DFT results

We ran DFT (r2SCAN) on In3Au6BiSb2 (space group P1, triclinic) (remark: doubtful: the reference from which the result counts may be unsound) and found that its enthalpy of mixing ΔH_mix from the Pm end members InAu2Sb and InAu2Bi is -0.411 meV per atom.